Crystal, Space group, System, Functional, Remark, Solution energy at the highest saddle (against bulk Li) [eV]
titanium, #194, diffusion of interstitial Li, r2SCAN, not checked against measurements; a lower path may be missing, 2.98